Simulation summary

Formula; Space group; System; Functional; Result
MnTiCl6; R-3; +3.38% shear strain between [11-20] and [0001]; LDA; "max. atomic spin moment m_s 4.219 μB; energy difference ΔE with respect to the unstrained lattice 2.415 meV atom⁻¹; shear stress σ_s 1.135 GPa"
MgAuSb; F-43m; +1% biaxial strain in the (001) plane; PBEsol; lowest q = 0 optical phonon frequency ν_opt (minus sign if imaginary) 121.0 1/cm